DFT results

formula, system, method, remark, binding energy Eb of the carbon 1s level with respect to the Fermi energy after calibration to one experimental line [eV]
bare C54-TiSi2(001), "C atom (bonded to H and 2 C; one of 2 alike) of intact adsorbed MgCp2, coverage 0.64 per nm²", RPBE ΔSCF on r²SCAN+rVV10 geometries, "its lab check passed, but had no case like this; the thin slab distorts; the surface is metastable, as it has a lower form; partly dissociated, with a bond stretched by over 18%", 284.23